Computed values

At the DFT (PBEsol) level, CoHf$_2$Ge (#11) shows a lowest optical phonon at the zone centre (negative if imaginary) of 84.43 cm⁻¹. According to SevenNet-l3i5 (machine-learned potential), GaAg$_2$ZnLa$_4$ (#166) has a lowest optical phonon at the zone centre (negative if imaginary) of 38.48 cm⁻¹.